Simulation summary

We ran DFT (r2SCAN) on V₄Cr₃Ir [P4/mmm] and found that its EFG asymmetry parameter η at the V site is 0.71, its EFG tensor eigenvalue V_zz for Ir is 3.88 ×10²¹ V/m² and its EFG asymmetry parameter η at the Ir site is 0.00.
When ordered LiMg₀.₅Hg₀.₅F₄ [Cmmm] is calculated with DFT (r2SCAN), the EFG asymmetry parameter η at the Li site is 0.29.
When TaNiPt₄ [Cmmm] is calculated with DFT (r2SCAN), the EFG asymmetry parameter η at the Ta site is 0.19.
When Hf₃IrCu₂Al₃ [P-62m] is calculated with DFT (r2SCAN), the EFG asymmetry parameter η at the Hf site is 0.21, the EFG tensor eigenvalue V_zz for Ir is -14.1 ×10²¹ V/m² and the EFG asymmetry parameter η at the Ir site is 0.00.
We ran DFT (r2SCAN) on Ti₄Ta₂Au₃C₃ [C2/c] and found that its EFG asymmetry parameter η at the Ta site is 0.18.
We ran DFT (r2SCAN) on YScPt₂ [Amm2] and found that its EFG asymmetry parameter η at the Y site is 0.07.
We ran DFT (r2SCAN) on Sr₃LaAu₄ [Im-3m] and found that its EFG asymmetry parameter η at the Au site is 0.00, its Au quadrupolar coupling constant C_Q (absolute value) is 37.3 MHz and its highest ν_NQR(Au) is 18.6 MHz.
We ran DFT (r2SCAN) on Sr₄Pt₃Si [Pmm2] and found that its EFG asymmetry parameter η at the Si site is 0.05.